DFT results

Within r2SCAN+rVV10, Mg_2 on clean InP(110) (lowest-energy 3D or upright configuration) is found to have a r_min(Mg-Mg) within the cluster of 3.08 Å, a d_min to surface P of 2.69 Å, a Bader charge transfer from the cluster to the support (positive when the cluster loses electrons) of 1.40 e, a cluster net spin magnetic moment from Hirshfeld analysis of 0.0 μ_B and an adhesion energy of the cluster to the support, without cluster relaxation energy (positive = attractive) of 2.17 eV.